Computed values

At the HSE06 level, neutral Cu_{P} in SrCuP [P-6m2] (vs. pure elements, 24 atoms/cell) (remark: doubtful: it includes the strain energy of another functional's geometry) shows a ΔEf of 3.44 eV.